First-principles data

DFT (LDA) predicts that Cu substituting for Au in δ-AuSn (space group P63/mmc) (12.5% Cu) has a DOS within ~0.4 eV of EF of 0.354 states/eV per atom. optB88-vdW gives N substituting for C (next to 1 Si and 3 Ta) in TaSiC2 (space group P3m1) (1 in 16) a DOS within ~0.4 eV of EF of 0.274 states/eV per atom. DFT-r2SCAN gives a Ga_Si center in MoSiC2 (space group P63mc, no. 186) (substituted fraction x = 1/8) a DOS within ~0.4 eV of EF of 0.397 states/eV per atom. DFT-r2SCAN gives a two-dimensional (2D) nanosheet of NbW3TeS3Se4 a DOS within ~0.4 eV of EF of 0.398 states/eV per atom and a mixing energy relative to isostructural NbW3S4Se4 and NbW3Te4Se4 sheets of 9.841 meV per atom. DFT-PBEsol predicts that a v_Cr^{0} center (site 1 of 2) in hexagonal Laves phase HfCr2 (periodic cell with 36 atoms) has a DOS within ~0.4 eV of EF of 0.988 states/eV per atom. DFT (LDA) predicts that a neutral Ni interstitial in CoNi3Si8 (space group Pmmm) (24-atom cell) has a DOS within ~0.4 eV of EF of 0.241 states/eV per atom. DFT (LDA) gives a v_Ti^{0} center in Ti2TaNbAl12 (space group Pmmm, no. 47) (periodic cell with 32 atoms) a DOS within ~0.4 eV of EF of 0.335 states/eV per atom. DFT-PBEsol predicts that a substitutional vanadium impurity at the Mo site in Ti2MoSi6 (space group C222, no. 21) (substituted fraction x = 1/4) has a DOS within ~0.4 eV of EF of 0.321 states/eV per atom. DFT-r2SCAN gives a C_N center (next to 1 Ti and 5 Zr) in Zr2Ti3N5 (space group I4/mmm, no. 139) (dopant: C, 10%) a DOS within ~0.4 eV of EF of 0.392 states/eV per atom. PBE+SOC gives MoSi2-type TaNi2 a DOS within ~0.4 eV of EF of 0.492 states/eV per atom. DFT-PBE gives a v_Si^{0} center (site 2 of 4) in Ti3IrSi4 (space group Pm, no. 6) (periodic cell with 32 atoms) a DOS within ~0.4 eV of EF of 0.594 states/eV per atom. DFT-r2SCAN gives a v_Ba^{0} center (site 2 of 2) in four-layer hexagonal BaRuO3 (periodic cell with 40 atoms) (remark: doubtful) a DOS within ~0.4 eV of EF of 0.579 states/eV per atom. DFT-r2SCAN predicts that Sr7Mg (space group P-6m2, no. 187) (remark: doubtful) has a DOS within ~0.4 eV of EF of 1.192 states/eV per atom. DFT-r2SCAN gives Cs3K (space group Fm-3m, no. 225) a DOS within ~0.4 eV of EF of 1.025 states/eV per atom and an alloy formation energy referenced to the Im-3m phases of cesium and potassium of 2.393 meV per atom. DFT-PBEsol predicts that a Zn_Fe center (next to 8 Fe) in Fe7Co (space group Im-3m, no. 229) (dopant: Zn, 7.14%) (remark: doubtful) has a DOS within ~0.4 eV of EF of 0.775 states/eV per atom. DFT (LDA) predicts that HfMn3Fe3Si6 (space group P2, no. 3) (remark: not the ground state) has a DOS within ~0.4 eV of EF of 0.819 states/eV per atom, a degree of spin polarisation around EF of -12.72 % and a maximum local spin moment of 1.369 μ_B. WC predicts that Cd substituting for Al in NiAl2 (space group P-3m1) (25% Cd) has a DOS within ~0.4 eV of EF of 0.482 states/eV per atom. DFT-PBE predicts that an I_Se center (next to 2 Ti and 1 Zr) in a sheet of ZrTiSe2Te2 (dopant: I, 8.33%) (remark: doubtful) has a DOS within ~0.4 eV of EF of 0.377 states/eV per atom. r²SCAN+rVV10 predicts that Cu3Al (space group Pmmn, no. 59) has a DOS within ~0.4 eV of EF of 0.302 states/eV per atom. DFT (LDA) gives a Te_Zn^{0} center in ZnGe2SiTe2 (space group R3m, no. 160) (periodic cell with 24 atoms) a DOS within ~0.4 eV of EF of 0.230 states/eV per atom. revTPSS gives a N_i^{0} center in Ti (space group Fm-3m, no. 225) (periodic cell with 27 atoms) a DOS within ~0.4 eV of EF of 1.527 states/eV per atom. DFT-PBEsol gives Co3Al2GeO8 (space group Imm2, no. 44) (remark: doubtful) a DOS within ~0.4 eV of EF of 0.429 states/eV per atom and a degree of spin polarisation around EF of -4.58 %. DFT-r2SCAN gives Mo substituting for Ti in TiTaAlC (space group P-3m1) (1 in 8) a DOS within ~0.4 eV of EF of 0.339 states/eV per atom. DFT-r2SCAN gives a Sr_Pd^{0} center in SrPd3O4 (space group Pm-3n, no. 223) (periodic cell with 32 atoms) a DOS within ~0.4 eV of EF of 0.157 states/eV per atom.